Computed values

H interstitial near the amorphous SiO2/amorphous InGaZnO4 interface, 1.0 Å from interface 1 in a-InGaZnO4, bonded to 1 O for q = +1 and to 2 Ga for q = -1 by HISS (remark: one site in one model; one charge is only metastable; the same calculation in HSE06 missed its lab check) -> transition level above valence band of amorphous InGaZnO4 (+1/0) 6.57 eV